## gas-phase dissociation Co(CO)2(NO)(CNMe) → Co(CO)(NO)(CNMe) + CO, CNMe: methyl isocyanide
ωB97M-V//ωB97X-D3(BJ) results
remark: not checked against measurements; spin-contaminated
bond dissociation energy at 0 K: 1.14 eV

## Mg-doped m-ZrO2 (P21/c), 3.12 cat% Mg, with 1.56% compensating O vacancies, epitaxially strained to the (111) plane of the polar phase at +3% biaxial strain, in its own lowest-energy orientation, single Zr31MgO63 SQS
LDA results
remark: not checked against measurements
shortest pseudocubic lattice parameter: 4.948 Å
intermediate pseudocubic lattice constant: 5.104 Å
longest cell edge in the pseudocubic setting: 5.310 Å

## amorphous AlN network, one H2 molecule
PBE0-D3(BJ) on r²SCAN+rVV10 geometries results
remark: not checked against measurements; a learned potential made the glass; for the intact gas, which may also react with the glass; may be too low, as a cell with no path isn't counted
overall permeation barrier along the optimal minimum-energy path (MEP) through the glass, referenced to the isolated gas species (4-cell median): 3.95 eV
median diffusion activation energy ED (4 cells, maximum along the most favourable pathway through the glass, measured from the most stable site): 3.73 eV

## substrate-free HfO2 film 8 cation layers thick, cut parallel to the (100) plane of the tetragonal P42/nmc crystal, indexed with a = 3.6 Å, b = 3.6 Å, c = 5.2 Å, coverage of 1 H2O per 37 Å² on each surface
PBEsol on r²SCAN+rVV10 geometries results
remark: the same calculation in r2SCAN+rVV10 missed its lab check; it may have no barrier to the lower form; only metastable
surface formation energy (mean of both faces, relative to the crystal and free H2O at 0 K): 0.66 J/m²

## amorphous form of InGaZnO4, In atom (bonded to 6 O; 3.33 Å from the defect) at an O vacancy holding one H (charge +1; as H on metal; the missing O was bonded to 2 In and 1 Ga; nearest metals Ga at 1.9 Å, In at 2.1 Å, In at 2.7 Å, In at 3.5 Å and In at 3.6 Å)
r2SCAN results
remark: such values missed their lab check, which had only other elements; a learned potential made the glass
¹¹⁵In NMR quadrupolar coupling parameter C_Q: 143 MHz
EFG asymmetry parameter η: 0.31

## wurtzite GaN with 41.7% Sc on the cation sublattice, the Sc atoms filling neighboring basal planes in turn, Ga28Sc20N48 cell at its equilibrium lattice parameters
r²SCAN+rVV10 results
remark: not checked against measurements
static k value perpendicular to the c-axis at fixed strain: 11.16
static relative permittivity εr along c at constant strain: 12.08

## SiCl4 adsorbed on monolayer WS2 (freestanding), intact molecule, surface coverage 0.72 nm^-2
RPBE-D3//r²SCAN+rVV10 results
remark: not checked against measurements
electronic adsorption energy ΔE_ads, exothermic negative: -0.44 eV

## (0001) surface of β-Si3N4 covered by 6.0 NH2 and 6.0 NH per nm², reaction N-H* + HfCp(NMe2)3 → N-Hf(C5H5)(NMe2)2* + HNMe2 (first ligand exchange), periodic surface cell, 1.50 nm²
r²SCAN+rVV10 results
remark: this method missed its lab check on barriers
Ea (relative to the adsorbed state): 1.17 eV
ETS − E(separated reactants): 0.28 eV
reverse barrier height with respect to the products in their adsorbed state: 0.27 eV